Relaxed structures from a DFT study of the reaction Si2H6* → 2 SiH3* on Si-terminated Mo3Si(110) precovered with 3.0 CO per nm²

They can include metastable forms and reference structures, such as a clean host or a free molecule. Learned potentials proposed many of the starting structures, and made any amorphous part.

A slab (C4Mo48O4Si24), relaxed in rev-vdW-DF2 with the first 32 atoms held:
80
Lattice="11.9807 0 0 -3.9936 11.2955 0 0 0 25" pbc="T T F"
Si 5.99 0 6
Si 9.984 1.412 6
Si 1.997 2.824 6
Si 5.99 4.236 6
Si -1.997 5.648 6
Si 1.997 7.06 6
Si 5.99 8.472 6
Si -1.997 9.884 6
Mo 0.499 0.706 6.865
Mo 3.494 0.706 6.865
Mo -0.499 3.53 6.865
Mo 8.486 3.53 6.865
Mo 4.493 6.354 6.865
Mo 7.488 6.354 6.865
Mo 0.499 9.178 6.865
Mo 3.494 9.178 6.865
Mo 7.987 0.706 7.729
Mo 5.99 2.118 7.729
Mo 3.994 3.53 7.729
Mo 1.997 4.942 7.729
Mo 0 6.354 7.729
Mo -1.997 7.766 7.729
Mo 7.987 9.178 7.729
Mo 5.99 10.589 7.729
Mo 1.498 2.118 8.594
Mo 10.483 2.118 8.594
Mo 6.489 4.942 8.594
Mo 9.485 4.942 8.594
Mo 2.496 7.766 8.594
Mo 5.491 7.766 8.594
Mo -1.498 10.589 8.594
Mo 1.498 10.589 8.594
Si -0.002 0.013 9.425
Si 3.984 1.411 9.438
Si 7.98 2.832 9.437
Si 0.007 4.228 9.437
Si 4.003 5.649 9.438
Si 7.989 7.047 9.425
Si 0.014 8.473 9.428
Si 3.98 9.883 9.428
Mo 9.391 0.645 10.317
Mo 6.504 0.814 10.313
Mo 5.434 3.467 10.32
Mo 2.554 3.593 10.32
Mo 1.483 6.246 10.313
Mo -1.403 6.415 10.317
Mo -2.561 9.085 10.312
Mo 6.554 9.27 10.312
Mo 9.984 3.53 11.148
Mo 4.011 7.782 11.149
Mo -0.017 10.574 11.149
Mo 1.974 0.68 11.151
Mo -0.016 2.102 11.16
Mo 8.003 4.958 11.16
Mo 6.013 6.381 11.151
Mo 1.997 9.178 11.157
Mo 8.454 7.707 12.115
Mo -0.431 7.854 12.068
Mo 4.425 10.501 12.069
Mo 7.52 10.648 12.115
Mo 4.384 1.976 12.237
Mo 3.604 5.085 12.236
Mo 7.579 2.254 12.265
Mo 0.408 4.807 12.265
Si 6.052 0.07 12.661
Si 9.944 1.343 12.684
Si 2.035 2.882 12.662
Si 5.952 4.179 12.662
Si -1.957 5.718 12.684
Si 1.935 6.991 12.661
Si 6.04 8.54 12.688
Si -2.046 9.815 12.688
C 4.382 1.959 14.261
C 7.627 2.159 14.287
C 0.364 4.905 14.288
C 3.608 5.108 14.26
O 4.373 1.935 15.416
O 7.656 2.132 15.443
O 0.337 4.934 15.443
O 3.62 5.137 15.415
